GaAl2PAs2 (space group P3m1)
functional: HSE06
computed smallest direct gap: 2.307 eV

β-PbO2 (space group P42/mnm), +1% biaxial strain in the (110) plane
functional: PET-MAD-S 1.6+D3(BJ) (machine-learned potential)
energy relative to the unstrained cell: 3.234 meV/atom
mean in-plane stress, positive in tension: 3.612 GPa

hexagonal ZrS (zirconium monosulfide) (space group P$\bar{6}$2m)
functional: HSE06
formation energy: -1.55 eV/atom

rhombohedral BiAuTe$_2$ (space group R$\bar{3}$m)
functional: rev-vdW-DF2
elastic Debye temperature: 149.6 K

Pd3Cd (space group Pm-3m)
functional: vdW-DF3-opt1
remark: without LO-TO splitting
highest zone-center phonon: 214 cm-1

tetragonal Mo$_2$LaSi$_2$N (space group I4/mmm)
functional: HISS
remark: without LO-TO splitting
highest zone-center phonon: 1036 cm-1

Hf2N2O (space group C2/m)
functional: r2SCAN
computed band gap: 2.16 eV

trigonal InLuY$_2$Mg$_2$ (space group P$\bar{3}$m1), -1.5% biaxial strain in the (0001) plane
functional: r2SCAN
remark: without LO-TO splitting
highest zone-center phonon: 240 cm-1